compound, symmetry, functional, remark, result
RhSr₈Si₂O₁₄, C2, r2SCAN, -, atomic volume 15 A^3/atom
PaNiCaS₄, P2₁/m, r2SCAN, -, barycentre of the filled part of the S 3p band referenced to the Fermi energy -3.83 eV
C₁₀H₆CuN₆O₈, P-1, r²SCAN+rVV10, -, K_0 20 GPa
Zr₃MgN, Pm-3m, r2SCAN, -, E_form -0.8 eV/atom
AgCoLa₃, C2/m, r2SCAN, -, mean La Bader volume 27.8 Å3; mean Co Bader volume 23.8 Å3; mean Ag Bader volume 33.3 Å3
In₄AuSr, Pmma, r2SCAN, -, plasma frequency ω_p 4.69 eV; rms Fermi velocity ⟨v_F²⟩^(1/2) 7.26 ×10⁵ m/s; figure of merit ρ_0λ 17.0 ×10⁻¹⁶ Ω m²; minimum plasma frequency 4.37 eV; maximum plasma frequency 4.92 eV; ρλ along the most favorable axis 15.9 ×10⁻¹⁶ Ω m²
InAg₆Ca₁₂, Im-3, r2SCAN, -, Ca 3d partial density of states at the Fermi level per eV per Ca atom 0.64; Ag 4d partial density of states at the Fermi level per eV per Ag atom 0.021; In 5s partial density of states at the Fermi level per eV per In atom 0.006; In 5p partial density of states at the Fermi level per eV per In atom 0.97
Au₃NiSc₂, P4mm, r2SCAN, -, average Sc Bader charge 1.65 e; average Ni Bader charge -0.47 e; average Au Bader charge -0.94 e
AuSmGe, P6₃mc, r2SCAN, -, shear modulus G 44.7 GPa; Young's modulus 116 GPa; Poisson ratio 0.30; D_calc 10.6 g/cc; bulk modulus of elasticity 87.3 GPa; Ranganathan–Ostoja-Starzewski anisotropy index 0.81
CuCoZr₂, Amm2, r2SCAN, elastically unstable, C11 189 GPa; C12 103 GPa; C13 101 GPa; C22 173 GPa; C23 92.4 GPa; C33 205 GPa
YbHF₁₀B₂, P2₁/m, r²SCAN shifted to the HSE06 gap, -, refractive index extrapolated to infinite wavelength 1.37; ion-clamped dielectric constant 1.89; n(589 nm) 1.38; long-wavelength birefringence 0.009; optical birefringence at 589 nm 0.009; Abbe's number 160
RhPtCuS₄, Imma, r²SCAN shifted to the HSE06 gap, -, refractive index extrapolated to infinite wavelength 3.60; ion-clamped dielectric constant 13.0; n(589 nm) 4.46; long-wavelength birefringence 0.020; optical birefringence at 589 nm 0.153; direct absorption edge (α = 1 μm⁻¹) 1.59 eV
Al₂Cu₃PdHf₂, P3m1, r2SCAN, -, ρλ along the worst axis 43.6 ×10⁻¹⁶ Ω m²
SnAlAgSe₄, I-4, r²SCAN+rVV10, -, shear modulus G 15.7 GPa; Young's modulus 40.8 GPa; Poisson ratio 0.30; D_calc 5.06 g/cc; bulk modulus of elasticity 34.5 GPa; Ranganathan–Ostoja-Starzewski anisotropy index 1.3
SnTi₂, Cmcm, r2SCAN, "metallic, and in good metals electrons carry most of the heat", B/G 2.10; compressional wave velocity 5.17 km/s; transverse sound velocity 2.79 km/s; average sound velocity 3.11 km/s; Debye characteristic temperature 350 K; amorphous limit of the lattice thermal conductivity 0.85 W/mK
Zr4Ni3Pd, Pmm2, r2SCAN, -, absorption cross section per unit volume of a small sphere in water from 400 to 700 nm 14 μm²/μm³; absorption cross section per unit volume of a small sphere in water from 700 to 1350 nm 5.0 μm²/μm³
YTl₂CsF₆, R-3, r²SCAN shifted to the HSE06 gap, -, direct absorption edge (α = 1 μm⁻¹) 5.88 eV; computed offset of the absorption onset above the band gap 0.24 eV; direct absorption edge (α = 10 μm⁻¹) 6.00 eV; α_direct at λ = 589 nm 0.00 per μm; ideal solar cell efficiency for a 0.5 μm thick absorber with direct absorption only 0.0 %
RuNiNa₄O₆, C2, r²SCAN+U, -, max. atomic-sphere spin moment m_s 1.46 μ_B
InAu₅La₆, Immm, r2SCAN, -, density of states at the Fermi level with spin-orbit coupling 0.70 per eV per atom
AgCe₂Br₈, C2/m, r²SCAN+rVV10, -, plasma frequency ω_p 0.28 eV; rms Fermi velocity ⟨v_F²⟩^(1/2) 0.29 ×10⁵ m/s; figure of merit ρ_0λ 210 ×10⁻¹⁶ Ω m²; minimum plasma frequency 0.09 eV; maximum plasma frequency 0.45 eV; ρλ along the most favorable axis 88.9 ×10⁻¹⁶ Ω m²
MnRb₆I₈, R-3, r²SCAN+U+rVV10, -, electric field gradient V_zz at Rb -1.29 ×10²¹ V/m²; EFG asymmetry parameter η at the Rb site 0.97; Rb quadrupolar coupling constant C_Q (absolute value) 4.18 MHz; highest-frequency Rb NQR line 2.39 MHz; electric field gradient V_zz at Mn 0.00 ×10²¹ V/m²
Mn₂Cm₃Sb₃O₁₄, R-3m, r²SCAN+U, -, Sb–O nearest-neighbor distance 1.94 Å; Mn–O nearest-neighbor distance 2.02 Å; minimum Cm–O interatomic distance 2.35 Å
TcO₂F, Imma, r2SCAN, -, mean Tc Bader volume 9.8 Å3; mean O Bader volume 14.2 Å3; mean F Bader volume 14.1 Å3
NiTl₂Cl₂F₂, C2/m, HSE06, -, computed min. direct gap 4.13 eV; computed band-gap energy (incl. SOC) 4.03 eV
Ta₂TiMg₂N₆, C2/m, r²SCAN shifted to the HSE06 gap, -, refractive index at 589 nm normal to the ab plane 2.75; index of refraction for b-polarized light (589 nm) 3.45; refractive index along the a axis at 589 nm 3.50
CoSr₂H₅, I4mm, r²SCAN shifted to the HSE06 gap, -, refractive index extrapolated to infinite wavelength 2.56; ion-clamped dielectric constant 6.57; n(589 nm) 1.96; long-wavelength birefringence 0.330; optical birefringence at 589 nm 0.447; direct absorption edge (α = 1 μm⁻¹) 1.25 eV
Ga₃RhSr₃, C2/m, r2SCAN, -, average Sr Bader charge 1.28 e; average Rh Bader charge -1.19 e; average Ga Bader charge -0.89 e
PdCo₂Br₆, C2/c, r²SCAN+U+rVV10, -, Co 3d PDOS per atom integrated over occupied states 7.3; mean energy of the filled cobalt 3d states measured from the valence band edge -4.13 eV; Pd 4d PDOS per atom integrated over occupied states 8.9; mean energy of the filled palladium 4d states measured from the valence band edge -1.90 eV; Br 4p PDOS per atom integrated over occupied states 5.4; mean energy of the filled bromine 4p states measured from the valence band edge -2.68 eV
CaOHAt, C2/m, r²SCAN shifted to the HSE06 gap + SOC, -, refractive index at 10° from [001] at a wavelength of 589 nm 2.06; index of refraction for b-polarized light (589 nm) 2.09; index of refraction at 589 nm along a principal axis tilted 29° from a 2.11
TmKCs₂F₆, Fm-3m, r2SCAN, 4f levels left out, E_hull 0.0 meV/atom; D_calc 4.76 g/cc
Ga₄Au₄Ca, P4₂/nmc, r2SCAN, -, unscreened Drude ħω_p 5.03 eV; smallest principal value of unscreened ħω_p 3.93 eV; lowest plasmon frequency 11.73 eV; plasmonic quality factor −ε_1/ε_2 at 633 nm 0.65; solar absorptivity of the opaque material 28 %; luminous transmittance of a 10 nm thick film 21 %
PtPdHf₄, P4/mmm, r2SCAN, -, E_form -0.7 eV/atom